DFT results

alpha-Al2O3; rigid-ion Morse (force field); energy relative to the C2/m structure -32.57 meV/atom
fluorite-type Al2Cu (Fm-3m); PET-MAD-S 1.6 (machine-learned potential); energy relative to the C2/m structure -132.6 meV/atom